First-principles data

HSE06 gives W2STeSe2 [Cm] (remark: doubtful: it includes the strain energy of another functional's geometry) a ΔE_mix vs. P3m1 W₂STe₃ and P3m1 W₂SSe₃ of 6.889 meV per atom.